Calculated properties

WC predicts that NaClF (I4/mmm, #139) has a computed min. direct gap of 1.958 eV.
DFT (PBEsol) predicts that KReBr₆ (R3̄, #148) has a heat of formation of -0.78 eV per atom.
r2SCAN meta-GGA predicts that Rh₃Pt₅ (I4̄m2, #119) has a volume per atom of 14.7 Å³ per atom.
WC gives HfNiAgAl (F4̄3m, #216) a mean density of states in a window of roughly ±0.2 eV centred on E_F of 0.495 states/eV per atom and an average electron speed at the Fermi level of 3.136 10⁵ m/s.
r²SCAN+D3(BJ) gives hafnium triselenide (P2₁/m, #11) (ε = +1.5% along [010], all other strain components zero) an E_strain of 2.222 meV per atom and a uniaxial stress (tension positive) of 2.072 GPa.
optB86b-vdW predicts that Pb₄CdSnS₆ (P2/m, #10) (remark: doubtful: it includes the strain energy of another functional's geometry) has a heat of formation of -0.65 eV per atom.
r2SCAN meta-GGA gives calcium iridate (P6₃22, #182) ((0001) in-plane biaxial strain of +0.5%) a mean density of states in a window of roughly ±0.2 eV centred on E_F of 0.546 states/eV per atom, an E_strain of 0.486 meV per atom and a mean in-plane stress σ_∥ (positive = tensile) of 0.906 GPa.
r2SCAN meta-GGA predicts that Nd2MnO4 (I4/mmm) has a mean density of states in a window of roughly ±0.2 eV centred on E_F of 1.247 states/eV per atom, a near-E_F spin polarization of 99.66 % and a highest spin magnetic moment among all atomic sites of 4.257 μ_B.
MS0 predicts that C₁₄H₁₄N₄O₆ (P1̄, #2) has an electron band mass of 4.63 m_0.
PET-OMat-S (machine-learned potential) gives Hf₂ReRh (P4/mmm, #123) (remark: without LO-TO splitting) a top zone-centre optical mode of 189 cm^-1.
DFT-LDA gives Li₂TeI₆ (R3̄, #148) a heat of formation of -0.99 eV per atom.
r2SCAN meta-GGA gives AgGe₂Te₃ (C2/m, #12) (Immm configuration) a mean density of states in a window of roughly ±0.4 eV centred on E_F of 0.400 states/eV per atom.
r2SCAN meta-GGA gives Pb₄SnSe₂Te₃ (Imm2, #44) a volume per atom of 32.3 Å³ per atom.
MACE-MPA-0 (machine-learned potential) gives In6Al3GaP10 (Pm) (-4.5% biaxial strain in the (100) plane, other dimensions held) an E_strain of 61.48 meV per atom and a mean in-plane stress σ_∥ (positive = tensile) of -9.751 GPa.
HSEsol gives C₂₂H₂₄S₂ (P1̄, #2) (at 2 GPa) an electron band mass of 4.01 m_0.
PET-OMAD-S (machine-learned potential) predicts that Zr₅W₄ (I4/mmm, #139) has a heat of formation of 0.10 eV per atom.
optPBE-vdW gives PbZn₄Se₅ (I4/mmm, #139) a mean density of states in a window of roughly ±0.2 eV centred on E_F of 0.187 states/eV per atom.
DFT-LDA gives As2TeSeBr2 (P1) a computed energy band gap of 0.45 eV.
DFT (PBEsol) predicts that Ba3Sb2P4 (C2/c) has a computed energy band gap of 0.00 eV.
vdW-DF2 gives In₂Au₄BiSb (Amm2, #38) (+1.6% strain applied along the [010] axis) a mean density of states in a window of roughly ±0.4 eV centred on E_F of 0.399 states/eV per atom.
DFT (PBEsol) gives PbMn₂F₆ (P3̄1m, #162) a heat of formation of -2.28 eV per atom.
DFT (PBEsol) predicts that AgTmSe₂ (R3̄m, #166) (keeping the NaTmSe₂ lattice) has an average nearest-neighbor distance ⟨d_NN⟩ of 2.904 Å and a ⟨d_NN⟩ (Ag site, 6-fold coordination) of 2.921 Å.
r2SCAN meta-GGA gives Ti₃HfC₄ (Cmmm, #65) a volume per atom of 10.8 Å³ per atom.
HSE06 hybrid DFT predicts that V₂CrFe (Fm3̄m, #225) (+4.5% [110]/[001] shear strain) has a mean density of states in a window of roughly ±0.2 eV centred on E_F of 0.205 states/eV per atom, an average electron speed at the Fermi level of 4.206 10⁵ m/s, an E_strain of 8.162 meV per atom and a shear stress τ of 4.984 GPa.
SCAN0 gives SiTe (Cmc21) (+1.5% uniaxial strain along [001]) a computed energy band gap of 1.69 eV. In the lab, unstrained SiTe (amorphous) shows an optical gap of 1.24 eV (mobility edge to mobility edge transition, pump-probe reflectivity).
DFT-LDA gives Cu₂HPS₄ (P1, #1) (remark: doubtful) an electron band mass of 0.50 m_0.
HSE06 hybrid DFT predicts that ScBiO₃ (P1̄, #2) has a computed min. direct gap of 3.823 eV.
DFT-LDA gives WSeTe (P1̄, #2) (P1̄ configuration) (remark: doubtful: the average over energy may be far from the value at the Fermi level itself, and can even change the other way) a mean density of states in a window of roughly ±0.4 eV centred on E_F of 0.279 states/eV per atom.
HSE06 hybrid DFT predicts that YPdP (P6̄m2, #187) has a volume per atom of 18.7 Å³ per atom.
MS-PBEl gives Pd3Al5 (Pmmm) a heat of formation of -0.68 eV per atom.
DFT-LDA gives Ni₃Co₄Al (P4/mmm, #123) (remark: doubtful: it includes the strain energy of another functional's geometry) a heat of formation of -0.11 eV per atom.
PBEsol+DMFT predicts that FeGaO₄ (P2₁/c, #14) (remark: not the ground state) has a computed energy band gap of 0.93 eV.